Computed values

compound; space group; system; theory; remark; Marcus capture barrier (electron capture at charge +5) [eV]
monoclinic zirconia; P2₁/c, No. 14; nitrogen interstitial, net magnetization 0 μB (q = +5), 1 μB (q = +4), metastable geometry for q = +5; r2SCAN; "one charge is never the lowest (negative U); an unsure charge correction; other motions may carry the capture; one charge would lose its carrier to a band; the carrier changes its orbital on the way; from an extrapolated curve; such barriers missed their lab check, and real ones can be far lower"; 1.59